First-principles data

| compound | symmetry | case | functional | work function [eV] |
|---|---|---|---|---|
| ordered Ta<sub>0.5</sub>Nb<sub>0.5</sub>NiAl<sub>2</sub> | Cm | (010) slab, 7.5 Å thick film | r²SCAN | 4.2 |